Calculated properties

tetragonal Sc2Co in I4/mcm, tetragonal
functional: rev-vdW-DF2
spin moment of Sc: 0.00 μB
spin moment of Co: 0.00 μB